Simulation summary

monoclinic WPtS2Se2 (C2/m) by rVV10 -> average volume per atom 21 Å³/atom
rhombohedral ordered Na0.5Li0.5Ta0.5Nb0.5O3 (R3) by HSE06@PBE -> computed smallest direct gap 6.206 eV
Li3LaBi2 (P-3m1) by GGA-PBEsol -> lowest zone-center optical phonon frequency (negative if imaginary) 64.23 1/cm
SnGe4Te5 (Cm), -1.2% biaxial strain in the (001) plane by r2SCAN meta-GGA -> a-axis length 7.266 Å, b lattice parameter 21.01 Å, unit-cell edge length c 4.475 Å, density 6.030 g/cm³, average nearest-neighbor distance ⟨dNN⟩ 2.821 Å, d_min(Te–first shell) 2.798 Å